| compound | symmetry | system | functional | electron effective mass [m_e] |
|---|---|---|---|---|
| C2N4O4S3 | C2/c | at 1.5 GPa | r2SCAN+D3(BJ) | 2.65 |
| Al$_6$SSe$_3$Te$_2$ | No. 156 | (0001)-plane biaxial strain: +2%, cell clamped out of plane | TM | 0.48 |